Relaxed structures from a DFT study of interstitial O at the 1/2⟨110⟩ 60° dislocation in Al (Fm-3m)

They can include metastable forms and reference structures, such as a clean host or a free molecule. Learned potentials proposed many of the starting structures, and made any amorphous part.

The defect in the dipole's cell (Al630O), relaxed in PBEsol with the first 426 atoms held:
631
Lattice="43.3893 0 -0.7098 1.2841 27.7781 0.7352 0 0 8.5178" pbc="T T T"
Al 42.283 10.453 -0.291
Al 39.009 12.646 -0.262
Al 40.767 8.048 -0.192
Al 37.442 10.248 -0.186
Al 34.174 12.468 -0.155
Al 36.067 0.99 -0.058
Al 32.639 3.179 -0.118
Al 37.671 3.33 -0.068
Al 29.294 5.449 -0.14
Al 34.268 5.519 -0.109
Al 39.254 5.678 -0.104
Al 26.018 7.792 -0.125
Al 30.944 7.769 -0.119
Al 21.109 7.94 -0.125
Al 35.867 7.873 -0.133
Al 27.684 10.086 -0.096
Al 32.569 10.109 -0.125
Al 22.811 10.21 -0.08
Al 41.154 1.187 -0.003
Al 42.734 3.523 -0.03
Al 2.209 8.272 0.344
Al 3.698 10.674 0.251
Al 0.896 5.864 0.652
Al 2.873 1.386 0.794
Al 4.491 3.717 0.83
Al 37.713 21.954 0.808
Al 39.265 24.295 0.781
Al 44.328 24.488 0.819
Al 40.845 26.63 0.753
Al 41.233 19.77 0.943
Al 42.745 22.14 0.854
Al 8.019 1.49 0.991
Al 42.991 15.171 1.014
Al 39.718 17.365 1.043
Al 13.153 1.408 1.09
Al 9.747 3.768 1.118
Al 6.125 5.994 1.135
Al 41.42 12.756 1.096
Al 38.171 14.949 1.142
Al 14.944 3.61 1.175
Al 21.814 5.596 1.242
Al 43.195 8.152 1.166
Al 39.868 10.345 1.187
Al 36.594 12.546 1.214
Al 35.153 3.246 1.332
Al 31.78 5.468 1.298
Al 36.758 5.592 1.316
Al 16.768 5.804 1.251
Al 41.759 5.77 1.322
Al 11.492 6.012 1.274
Al 28.48 7.762 1.299
Al 33.406 7.808 1.298
Al 23.559 7.853 1.292
Al 18.676 8.045 1.302
Al 38.322 7.954 1.264
Al 13.914 8.303 1.338
Al 25.244 10.131 1.331
Al 30.127 10.079 1.312
Al 35.008 10.167 1.269
Al 38.609 1.086 1.392
Al 40.196 3.424 1.367
Al 9.278 8.399 1.398
Al 20.391 10.314 1.353
Al 15.6 10.571 1.396
Al 17.28 12.84 1.433
Al 10.841 10.766 1.463
Al 12.485 13.056 1.479
Al 14.131 15.335 1.505
Al 9.285 15.421 1.545
Al 15.8 17.611 1.541
Al 2.543 26.828 1.519
Al 4.59 8.361 1.597
Al 6.091 10.733 1.584
Al 7.673 13.087 1.55
Al 4.438 15.35 1.617
Al 1.169 17.57 1.647
Al 6.042 17.709 1.586
Al 10.927 17.733 1.557
Al 2.744 19.945 1.594
Al 12.593 20.028 1.586
Al 7.667 20.05 1.58
Al 4.342 22.299 1.57
Al 14.298 22.302 1.631
Al 9.317 22.37 1.6
Al 5.97 24.639 1.578
Al 7.621 26.969 1.622
Al 2.851 12.971 1.67
Al 10.992 24.67 1.651
Al 12.698 26.944 1.728
Al 1.298 10.569 1.763
Al 1.9 3.621 2.147
Al 38.295 26.529 2.14
Al 0.314 1.288 2.159
Al 3.465 5.945 2.217
Al 41.802 24.394 2.223
Al 43.389 26.731 2.198
Al 5.437 1.463 2.298
Al 43.678 19.864 2.326
Al 40.24 22.048 2.268
Al 7.12 3.751 2.441
Al 43.83 12.869 2.449
Al 42.132 17.473 2.403
Al 38.805 19.665 2.425
Al 15.714 1.298 2.523
Al 10.59 1.477 2.476
Al 42.283 10.453 2.548
Al 40.58 15.061 2.495
Al 37.313 17.248 2.538
Al 17.508 3.488 2.596
Al 12.357 3.721 2.583
Al 40.767 8.048 2.648
Al 39.009 12.646 2.577
Al 35.76 14.847 2.631
Al 32.639 3.179 2.722
Al 29.294 5.449 2.7
Al 34.268 5.519 2.73
Al 19.304 5.694 2.663
Al 39.254 5.678 2.736
Al 14.176 5.92 2.684
Al 8.78 6.023 2.666
Al 26.018 7.792 2.714
Al 30.943 7.769 2.72
Al 21.109 7.94 2.714
Al 35.867 7.873 2.706
Al 16.274 8.166 2.736
Al 27.684 10.086 2.743
Al 32.569 10.109 2.714
Al 37.442 10.248 2.653
Al 34.174 12.468 2.684
Al 36.067 0.99 2.781
Al 41.154 1.187 2.837
Al 37.671 3.33 2.771
Al 42.734 3.523 2.809
Al 11.592 8.408 2.785
Al 22.811 10.21 2.76
Al 17.988 10.436 2.791
Al 13.221 10.698 2.846
Al 19.672 12.708 2.832
Al 6.946 8.365 2.88
Al 8.466 10.761 2.934
Al 14.886 12.964 2.875
Al 10.078 13.096 2.929
Al 16.541 15.235 2.907
Al 11.711 15.399 2.942
Al 5.264 13.044 3.023
Al 6.861 15.402 2.995
Al 3.602 17.651 3.031
Al 8.484 17.739 2.988
Al 13.367 17.689 2.969
Al 5.204 20.01 3.003
Al 15.051 19.967 3.008
Al 10.131 20.057 3.002
Al 1.852 22.226 2.984
Al 6.83 22.35 3.002
Al 11.806 22.353 3.037
Al 3.457 24.572 2.968
Al 8.481 24.676 3.034
Al 5.082 26.911 2.983
Al 3.698 10.674 3.091
Al 2.017 15.271 3.087
Al 13.506 24.626 3.097
Al 10.161 26.978 3.105
Al 2.209 8.272 3.184
Al 15.237 26.868 3.173
Al 0.896 5.864 3.491
Al 2.873 1.386 3.633
Al 37.713 21.954 3.647
Al 39.265 24.295 3.62
Al 40.845 26.63 3.592
Al 4.491 3.717 3.669
Al 42.745 22.14 3.694
Al 44.328 24.488 3.658
Al 8.019 1.49 3.83
Al 41.233 19.77 3.782
Al 13.153 1.408 3.929
Al 41.42 12.756 3.935
Al 42.991 15.171 3.853
Al 39.718 17.365 3.882
Al 14.944 3.61 4.014
Al 9.747 3.768 3.958
Al 6.125 5.994 3.974
Al 43.195 8.152 4.005
Al 39.868 10.345 4.027
Al 38.171 14.949 3.981
Al 31.78 5.468 4.137
Al 21.814 5.596 4.082
Al 16.768 5.804 4.09
Al 11.492 6.012 4.114
Al 28.48 7.762 4.138
Al 33.406 7.808 4.137
Al 23.559 7.853 4.131
Al 18.676 8.045 4.142
Al 38.322 7.954 4.104
Al 35.008 10.167 4.108
Al 36.594 12.546 4.053
Al 38.609 1.086 4.231
Al 35.153 3.246 4.171
Al 40.196 3.424 4.206
Al 36.758 5.592 4.155
Al 41.759 5.77 4.161
Al 13.914 8.303 4.177
Al 9.278 8.399 4.238
Al 25.244 10.131 4.17
Al 30.127 10.079 4.152
Al 20.391 10.314 4.192
Al 15.6 10.571 4.235
Al 10.841 10.766 4.302
Al 17.28 12.84 4.272
Al 12.485 13.056 4.318
Al 14.131 15.335 4.344
Al 4.59 8.361 4.436
Al 6.091 10.733 4.423
Al 7.673 13.087 4.389
Al 9.285 15.421 4.384
Al 15.8 17.611 4.38
Al 6.042 17.709 4.425
Al 10.927 17.733 4.397
Al 2.744 19.945 4.433
Al 12.593 20.028 4.425
Al 7.667 20.05 4.419
Al 4.342 22.299 4.409
Al 9.317 22.37 4.44
Al 5.97 24.639 4.417
Al 2.543 26.828 4.358
Al 2.851 12.971 4.509
Al 4.438 15.35 4.456
Al 1.169 17.57 4.487
Al 14.298 22.302 4.47
Al 10.992 24.67 4.49
Al 7.621 26.969 4.461
Al 1.298 10.569 4.602
Al 12.698 26.944 4.567
Al 0.314 1.288 4.998
Al 1.9 3.621 4.986
Al 38.295 26.529 4.98
Al 43.389 26.731 5.037
Al 5.437 1.463 5.137
Al 3.465 5.945 5.056
Al 40.24 22.048 5.107
Al 41.802 24.394 5.062
Al 42.132 17.473 5.243
Al 43.678 19.864 5.165
Al 10.59 1.477 5.316
Al 7.12 3.751 5.281
Al 43.83 12.869 5.289
Al 40.58 15.061 5.334
Al 38.805 19.665 5.265
Al 15.714 1.298 5.362
Al 17.508 3.488 5.436
Al 12.357 3.721 5.422
Al 42.283 10.453 5.387
Al 39.009 12.646 5.417
Al 37.313 17.248 5.377
Al 29.294 5.449 5.539
Al 19.304 5.694 5.502
Al 14.176 5.92 5.523
Al 8.78 6.023 5.506
Al 35.867 7.873 5.545
Al 40.767 8.048 5.487
Al 37.442 10.248 5.493
Al 34.174 12.468 5.523
Al 35.76 14.847 5.471
Al 36.067 0.99 5.62
Al 32.639 3.179 5.561
Al 37.671 3.33 5.61
Al 42.734 3.523 5.648
Al 34.268 5.519 5.57
Al 39.254 5.678 5.575
Al 26.018 7.792 5.553
Al 30.944 7.769 5.56
Al 21.109 7.94 5.553
Al 16.274 8.166 5.576
Al 11.592 8.408 5.624
Al 27.684 10.086 5.582
Al 32.569 10.109 5.554
Al 22.811 10.21 5.599
Al 17.988 10.436 5.63
Al 41.154 1.187 5.676
Al 6.946 8.365 5.72
Al 13.221 10.698 5.685
Al 19.672 12.708 5.671
Al 14.886 12.964 5.714
Al 16.541 15.235 5.746
Al 8.466 10.761 5.773
Al 10.078 13.096 5.768
Al 6.861 15.402 5.835
Al 11.711 15.399 5.781
Al 8.484 17.739 5.827
Al 13.367 17.689 5.809
Al 5.204 20.01 5.842
Al 15.051 19.967 5.847
Al 10.131 20.057 5.841
Al 1.852 22.226 5.823
Al 6.83 22.35 5.841
Al 3.457 24.572 5.807
Al 5.082 26.911 5.823
Al 3.698 10.674 5.93
Al 5.264 13.044 5.863
Al 2.017 15.271 5.926
Al 3.602 17.651 5.871
Al 11.806 22.353 5.877
Al 13.506 24.626 5.936
Al 8.481 24.676 5.873
Al 10.161 26.978 5.945
Al 2.209 8.272 6.023
Al 15.237 26.868 6.012
Al 0.896 5.864 6.33
Al 40.845 26.63 6.432
Al 2.873 1.386 6.472
Al 4.491 3.717 6.508
Al 37.713 21.954 6.486
Al 42.745 22.14 6.533
Al 39.265 24.295 6.459
Al 44.328 24.488 6.497
Al 41.233 19.77 6.622
Al 8.019 1.49 6.669
Al 42.991 15.171 6.692
Al 39.718 17.365 6.722
Al 13.153 1.408 6.769
Al 9.747 3.768 6.797
Al 6.125 5.994 6.814
Al 43.195 8.152 6.845
Al 41.42 12.756 6.775
Al 38.171 14.949 6.82
Al 14.944 3.61 6.853
Al 21.814 5.596 6.921
Al 16.768 5.804 6.929
Al 38.322 7.954 6.943
Al 35.008 10.167 6.948
Al 39.868 10.345 6.866
Al 36.594 12.546 6.893
Al 35.153 3.246 7.01
Al 40.196 3.424 7.046
Al 31.78 5.468 6.976
Al 36.758 5.592 6.995
Al 41.759 5.77 7
Al 11.493 6.012 6.953
Al 28.48 7.762 6.977
Al 33.406 7.808 6.976
Al 23.559 7.853 6.971
Al 18.676 8.045 6.981
Al 13.914 8.303 7.016
Al 25.244 10.131 7.01
Al 30.127 10.079 6.991
Al 20.391 10.314 7.032
Al 38.609 1.086 7.071
Al 9.278 8.399 7.077
Al 15.6 10.571 7.074
Al 10.841 10.766 7.142
Al 17.28 12.84 7.112
Al 7.673 13.087 7.228
Al 12.485 13.056 7.157
Al 14.131 15.335 7.183
Al 9.285 15.421 7.223
Al 15.8 17.611 7.219
Al 10.927 17.733 7.236
Al 4.342 22.299 7.248
Al 2.543 26.828 7.197
Al 4.59 8.361 7.275
Al 6.091 10.733 7.262
Al 2.851 12.971 7.348
Al 4.438 15.35 7.295
Al 1.169 17.57 7.326
Al 6.042 17.709 7.265
Al 2.744 19.945 7.273
Al 12.593 20.028 7.264
Al 7.667 20.05 7.258
Al 14.298 22.302 7.31
Al 9.317 22.37 7.279
Al 5.97 24.639 7.256
Al 10.992 24.67 7.33
Al 7.621 26.969 7.301
Al 1.298 10.569 7.442
Al 12.698 26.944 7.406
Al 0.314 1.288 7.838
Al 1.9 3.621 7.826
Al 38.295 26.529 7.819
Al 3.465 5.945 7.895
Al 40.24 22.048 7.947
Al 41.802 24.394 7.901
Al 43.389 26.731 7.876
Al 5.437 1.463 7.977
Al 43.678 19.864 8.005
Al 7.12 3.751 8.12
Al 43.83 12.869 8.128
Al 42.132 17.473 8.082
Al 38.805 19.665 8.104
Al 15.714 1.298 8.202
Al 10.59 1.477 8.155
Al 40.58 15.061 8.174
Al 37.313 17.248 8.217
Al 17.508 3.488 8.275
Al 12.357 3.721 8.262
Al 19.304 5.694 8.341
Al 8.78 6.023 8.345
Al 35.76 14.847 8.31
Al 14.176 5.92 8.362
Al 16.274 8.166 8.415
Al 11.592 8.408 8.464
Al 17.988 10.436 8.47
Al 13.221 10.698 8.524
Al 19.672 12.708 8.511
Al 6.946 8.365 8.559
Al 8.466 10.761 8.613
Al 14.886 12.964 8.553
Al 10.078 13.096 8.607
Al 16.541 15.235 8.586
Al 11.711 15.399 8.621
Al 13.367 17.689 8.648
Al 3.457 24.572 8.647
Al 5.264 13.044 8.702
Al 6.861 15.402 8.674
Al 3.602 17.651 8.71
Al 8.484 17.739 8.667
Al 5.204 20.01 8.681
Al 15.051 19.967 8.687
Al 10.131 20.057 8.68
Al 1.852 22.226 8.663
Al 6.83 22.35 8.681
Al 11.806 22.353 8.716
Al 8.481 24.676 8.713
Al 5.082 26.911 8.662
Al 2.017 15.271 8.766
Al 13.506 24.626 8.776
Al 10.161 26.978 8.784
Al 15.237 26.868 8.852
Al 25.916 0.89 -0.264
Al 20.829 1.058 -0.303
Al 30.996 0.856 -0.161
Al 27.619 3.155 -0.188
Al 22.583 3.273 -0.231
Al 24.312 5.518 -0.17
Al 29.328 12.394 -0.084
Al 30.94 14.732 -0.088
Al 24.479 12.48 -0.044
Al 26.126 14.752 -0.016
Al 29.318 19.435 0.064
Al 24.681 19.495 0.134
Al 27.332 21.769 0.289
Al 32.51 21.827 0.336
Al 23.677 24.199 0.289
Al 28.893 24.076 0.361
Al 25.458 26.434 0.384
Al 30.606 26.339 0.473
Al 34.137 24.107 0.632
Al 35.745 26.436 0.666
Al 23.373 0.957 1.131
Al 18.273 1.176 1.109
Al 36.401 19.544 1.114
Al 28.454 0.85 1.195
Al 25.103 3.199 1.204
Al 20.053 3.372 1.18
Al 34.913 17.142 1.207
Al 33.532 0.912 1.317
Al 30.129 3.147 1.268
Al 26.805 5.468 1.262
Al 31.751 12.418 1.305
Al 33.35 14.774 1.276
Al 26.902 12.414 1.359
Al 22.068 12.582 1.393
Al 28.537 14.712 1.374
Al 23.722 14.847 1.426
Al 30.145 17.061 1.365
Al 31.664 19.445 1.412
Al 18.938 15.111 1.469
Al 25.384 17.106 1.457
Al 20.619 17.38 1.511
Al 26.997 19.391 1.508
Al 22.327 19.648 1.573
Al 17.499 19.882 1.588
Al 24.401 21.881 1.646
Al 19.299 22.129 1.644
Al 29.932 21.807 1.661
Al 26.281 24.098 1.733
Al 21.107 24.333 1.706
Al 16.026 24.551 1.694
Al 28.035 26.357 1.83
Al 22.904 26.518 1.782
Al 17.785 26.763 1.767
Al 31.532 24.087 1.876
Al 33.19 26.369 2.006
Al 35.158 21.872 2.089
Al 36.714 24.198 2.154
Al 20.829 1.056 2.535
Al 25.912 0.883 2.572
Al 27.618 3.154 2.649
Al 22.582 3.275 2.607
Al 30.993 0.855 2.68
Al 24.312 5.521 2.67
Al 32.521 17.082 2.714
Al 34.021 19.454 2.696
Al 29.327 12.394 2.757
Al 24.48 12.481 2.797
Al 30.94 14.732 2.751
Al 26.126 14.753 2.824
Al 27.769 17.04 2.838
Al 21.33 14.977 2.867
Al 23.005 17.239 2.909
Al 18.217 17.506 2.947
Al 29.319 19.43 2.895
Al 24.684 19.494 2.973
Al 19.929 19.777 3.002
Al 27.117 21.797 3.034
Al 21.839 22.018 3.057
Al 16.791 22.227 3.059
Al 23.678 24.208 3.13
Al 18.56 24.45 3.122
Al 32.523 21.826 3.182
Al 28.893 24.052 3.183
Al 25.468 26.408 3.216
Al 20.337 26.646 3.193
Al 30.602 26.338 3.312
Al 34.135 24.108 3.473
Al 35.743 26.435 3.507
Al 18.275 1.176 3.949
Al 28.454 0.847 4.035
Al 23.374 0.959 3.965
Al 25.104 3.201 4.042
Al 20.053 3.373 4.019
Al 34.914 17.143 4.048
Al 36.401 19.547 3.955
Al 30.13 3.146 4.107
Al 26.805 5.469 4.101
Al 31.751 12.416 4.144
Al 33.349 14.774 4.117
Al 33.534 0.911 4.158
Al 26.902 12.415 4.199
Al 22.07 12.581 4.233
Al 28.536 14.713 4.21
Al 30.145 17.062 4.204
Al 23.723 14.845 4.266
Al 18.938 15.112 4.307
Al 25.386 17.106 4.296
Al 31.665 19.447 4.253
Al 20.617 17.381 4.352
Al 27.008 19.397 4.352
Al 22.328 19.648 4.41
Al 17.497 19.882 4.427
Al 29.905 21.797 4.469
Al 24.424 21.89 4.457
Al 19.298 22.128 4.479
Al 26.288 24.1 4.548
Al 21.107 24.333 4.546
Al 16.027 24.551 4.534
Al 22.908 26.518 4.621
Al 17.786 26.763 4.606
Al 31.519 24.081 4.715
Al 28.033 26.358 4.658
Al 33.189 26.365 4.847
Al 35.151 21.873 4.929
Al 36.713 24.198 4.994
Al 25.912 0.889 5.413
Al 20.829 1.056 5.374
Al 22.583 3.273 5.446
Al 30.996 0.854 5.518
Al 27.617 3.153 5.489
Al 24.312 5.519 5.508
Al 34.019 19.456 5.539
Al 29.327 12.394 5.596
Al 24.479 12.478 5.636
Al 30.939 14.734 5.591
Al 32.52 17.085 5.556
Al 26.126 14.752 5.661
Al 21.33 14.978 5.706
Al 27.773 17.037 5.669
Al 23.005 17.242 5.747
Al 29.327 19.429 5.73
Al 18.217 17.504 5.787
Al 24.688 19.508 5.808
Al 19.922 19.77 5.838
Al 27.265 21.77 5.806
Al 21.808 22.01 5.893
Al 16.792 22.227 5.897
Al 32.502 21.826 6.019
Al 28.882 24.075 6.01
Al 23.679 24.204 5.975
Al 18.558 24.45 5.962
Al 25.459 26.431 6.047
Al 20.34 26.644 6.033
Al 30.601 26.336 6.153
Al 34.127 24.105 6.313
Al 35.743 26.435 6.346
Al 23.375 0.963 6.806
Al 18.274 1.175 6.788
Al 36.403 19.544 6.792
Al 28.457 0.854 6.874
Al 30.13 3.148 6.944
Al 25.105 3.2 6.883
Al 20.053 3.372 6.858
Al 26.807 5.468 6.943
Al 34.914 17.143 6.886
Al 33.531 0.909 6.995
Al 26.902 12.415 7.036
Al 31.751 12.418 6.984
Al 33.349 14.773 6.955
Al 30.142 17.058 7.044
Al 22.069 12.579 7.071
Al 28.534 14.718 7.051
Al 23.72 14.842 7.105
Al 18.938 15.111 7.147
Al 25.376 17.087 7.133
Al 31.652 19.458 7.095
Al 20.618 17.38 7.19
Al 27.02 19.303 7.184
Al 22.316 19.644 7.247
Al 17.498 19.881 7.267
Al 29.859 21.811 7.313
Al 24.353 21.859 7.311
Al 19.292 22.127 7.32
O 26.232 22.303 7.349
Al 26.289 24.202 7.413
Al 21.106 24.334 7.386
Al 16.026 24.551 7.374
Al 17.785 26.763 7.446
Al 28.041 26.373 7.504
Al 22.9 26.524 7.46
Al 31.496 24.073 7.553
Al 33.179 26.36 7.684
Al 35.156 21.871 7.767
Al 36.715 24.199 7.832
Al 32.517 17.086 8.391
Al 34.018 19.454 8.374
Al 21.33 14.977 8.547
Al 27.772 17.031 8.526
Al 23.005 17.242 8.585
Al 18.218 17.505 8.627
Al 19.923 19.771 8.681
Al 21.802 22.011 8.736
Al 16.793 22.227 8.739
Al 18.558 24.45 8.803
Al 20.341 26.643 8.87

The defect in the perfect supercell (Al243O), relaxed in PBEsol with the first 33 atoms held:
244
Lattice="22.1298 0 1.4196 12.2943 20.8642 1.4196 0 0 8.5178" pbc="T T T"
Al 7.377 6.955 1.42
Al 9.016 9.273 1.42
Al 15.573 11.591 1.42
Al 8.196 4.637 2.839
Al 6.557 9.273 2.839
Al 11.475 9.273 2.839
Al 26.228 9.273 2.839
Al 22.949 11.591 2.839
Al 19.671 13.91 2.839
Al 7.377 6.955 4.259
Al 9.016 9.273 4.259
Al 15.573 11.591 4.259
Al 25.408 11.591 4.259
Al 22.13 13.91 4.259
Al 8.196 4.637 5.679
Al 6.557 9.273 5.679
Al 11.475 9.273 5.679
Al 26.228 9.273 5.679
Al 22.949 11.591 5.679
Al 19.671 13.91 5.679
Al 7.377 6.955 7.098
Al 9.016 9.273 7.098
Al 15.573 11.591 7.098
Al 25.408 11.591 7.098
Al 22.13 13.91 7.098
Al 8.196 4.637 8.518
Al 6.557 9.273 8.518
Al 11.475 9.273 8.518
Al 26.228 9.273 8.518
Al 22.949 11.591 8.518
Al 19.671 13.91 8.518
Al 25.408 11.591 9.937
Al 22.13 13.91 9.937
Al 2.468 0.001 1.418
Al 7.377 0.001 1.419
O 18.847 0.581 1.417
Al 4.099 2.321 1.418
Al 9.014 2.32 1.419
Al 13.915 2.32 1.418
Al 18.857 2.465 1.42
Al 5.739 4.64 1.419
Al 10.654 4.637 1.418
Al 15.562 4.65 1.418
Al 12.295 6.957 1.419
Al 17.21 6.971 1.418
Al 13.933 9.273 1.419
Al 10.652 11.588 1.42
Al 12.295 13.904 1.421
Al 13.94 16.218 1.42
Al 12.317 20.854 1.42
Al 4.925 0.004 2.838
Al 9.829 0 2.84
Al 1.644 2.324 2.84
Al 6.557 2.324 2.839
Al 11.471 2.319 2.839
Al 16.376 2.327 2.841
Al 3.279 4.643 2.839
Al 13.106 4.64 2.839
Al 22.953 4.641 2.842
Al 4.917 6.958 2.84
Al 9.837 6.954 2.838
Al 14.751 6.957 2.838
Al 19.677 6.971 2.842
Al 24.59 6.96 2.842
Al 16.391 9.277 2.841
Al 21.314 9.274 2.841
Al 8.191 11.59 2.837
Al 13.113 11.587 2.838
Al 18.033 11.594 2.839
Al 27.861 11.59 2.838
Al 9.83 13.908 2.839
Al 14.755 13.905 2.839
Al 24.587 13.904 2.837
Al 29.501 13.909 2.839
Al 11.478 16.218 2.839
Al 16.396 16.226 2.842
Al 21.307 16.227 2.838
Al 26.216 16.214 2.838
Al 31.139 16.227 2.839
Al 13.133 18.534 2.842
Al 18.033 18.546 2.839
Al 22.942 18.545 2.838
Al 27.834 18.52 2.838
Al 32.803 18.532 2.838
Al 29.37 20.809 2.837
Al 24.571 20.859 2.838
Al 21.319 2.335 2.852
Al 18.024 4.671 2.852
Al 2.484 0 4.258
Al 7.376 0.003 4.258
Al 4.104 2.326 4.258
Al 9.013 2.322 4.259
Al 13.93 2.315 4.261
Al 18.868 2.328 4.27
Al 5.739 4.643 4.26
Al 10.655 4.637 4.259
Al 15.571 4.64 4.264
Al 20.497 4.654 4.264
Al 12.292 6.956 4.26
Al 17.209 6.968 4.263
Al 22.134 6.96 4.257
Al 13.932 9.275 4.261
Al 18.855 9.28 4.259
Al 23.773 9.276 4.257
Al 10.652 11.587 4.261
Al 20.493 11.593 4.26
Al 12.297 13.9 4.259
Al 17.214 13.909 4.259
Al 27.042 13.906 4.259
Al 13.94 16.218 4.263
Al 18.851 16.226 4.259
Al 23.765 16.223 4.259
Al 28.68 16.224 4.256
Al 15.582 18.54 4.257
Al 20.487 18.545 4.258
Al 25.391 18.537 4.26
Al 30.311 18.536 4.272
Al 12.332 20.858 4.271
Al 27.009 20.854 4.267
Al 32.033 20.815 4.369
Al 4.926 0.004 5.68
Al 9.828 -0.001 5.678
Al 1.642 2.326 5.678
Al 6.559 2.322 5.678
Al 11.469 2.321 5.679
Al 16.4 2.315 5.678
Al 21.324 2.33 5.678
Al 3.28 4.644 5.678
Al 13.113 4.641 5.679
Al 18.036 4.638 5.678
Al 22.96 4.643 5.679
Al 4.917 6.96 5.677
Al 9.834 6.957 5.679
Al 14.749 6.957 5.678
Al 19.67 6.963 5.679
Al 24.589 6.958 5.678
Al 16.391 9.28 5.678
Al 21.315 9.278 5.676
Al 8.19 11.591 5.68
Al 13.114 11.586 5.679
Al 18.03 11.595 5.679
Al 27.861 11.588 5.681
Al 9.831 13.903 5.678
Al 14.757 13.903 5.679
Al 24.586 13.905 5.68
Al 29.505 13.904 5.677
Al 11.484 16.206 5.679
Al 16.393 16.223 5.676
Al 21.308 16.227 5.679
Al 26.221 16.222 5.677
Al 31.144 16.221 5.68
Al 13.134 18.528 5.68
Al 18.036 18.545 5.677
Al 22.939 18.54 5.68
Al 27.851 18.533 5.683
Al 32.805 18.512 5.696
Al 29.505 20.845 5.689
Al 24.573 20.859 5.681
Al 2.467 0.001 7.1
Al 7.376 0.001 7.099
Al 4.099 2.321 7.1
Al 9.013 2.322 7.099
Al 13.93 2.316 7.096
Al 18.87 2.326 7.085
Al 5.739 4.641 7.097
Al 10.655 4.638 7.1
Al 15.572 4.639 7.092
Al 20.497 4.652 7.094
Al 12.292 6.954 7.096
Al 17.211 6.967 7.092
Al 22.136 6.961 7.101
Al 13.934 9.273 7.097
Al 18.855 9.279 7.096
Al 23.774 9.278 7.099
Al 10.654 11.588 7.097
Al 20.494 11.594 7.097
Al 12.294 13.898 7.099
Al 17.214 13.909 7.097
Al 27.041 13.907 7.099
Al 13.942 16.217 7.095
Al 18.852 16.227 7.096
Al 23.767 16.224 7.099
Al 28.683 16.218 7.098
Al 15.585 18.54 7.099
Al 20.486 18.544 7.098
Al 25.401 18.537 7.098
Al 30.32 18.528 7.098
Al 12.332 20.856 7.085
Al 27.044 20.855 7.098
Al 31.98 20.853 7.097
Al 4.923 0.003 8.518
Al 9.83 0 8.516
Al 1.638 2.321 8.517
Al 6.559 2.323 8.517
Al 11.472 2.318 8.518
Al 16.374 2.326 8.516
Al 21.319 2.337 8.505
Al 3.277 4.64 8.519
Al 13.106 4.638 8.515
Al 22.953 4.642 8.517
Al 18.027 4.673 8.505
Al 4.918 6.957 8.518
Al 9.836 6.953 8.518
Al 14.753 6.957 8.516
Al 19.676 6.973 8.513
Al 24.589 6.957 8.517
Al 16.393 9.277 8.517
Al 21.314 9.277 8.518
Al 8.192 11.59 8.52
Al 13.114 11.588 8.52
Al 18.034 11.594 8.517
Al 27.861 11.59 8.518
Al 9.832 13.907 8.521
Al 14.755 13.906 8.519
Al 24.587 13.906 8.517
Al 29.502 13.904 8.518
Al 11.478 16.217 8.52
Al 16.397 16.225 8.517
Al 21.308 16.227 8.518
Al 26.221 16.221 8.518
Al 31.144 16.221 8.515
Al 13.133 18.532 8.515
Al 18.033 18.547 8.518
Al 22.941 18.542 8.517
Al 27.851 18.532 8.512
Al 32.805 18.513 8.502
Al 29.503 20.848 8.505
Al 24.575 20.86 8.513
Al 32.033 20.814 9.825
Al 20.509 4.675 9.939
Al 22.14 6.966 9.938
Al 18.855 9.278 9.937
Al 23.772 9.277 9.939
Al 20.491 11.591 9.938
Al 17.213 13.91 9.938
Al 27.043 13.906 9.934
Al 18.848 16.228 9.938
Al 23.766 16.223 9.935
Al 28.68 16.222 9.937
Al 15.58 18.543 9.938
Al 20.487 18.544 9.937
Al 25.392 18.537 9.933
Al 30.31 18.535 9.921
Al 27.01 20.857 9.925
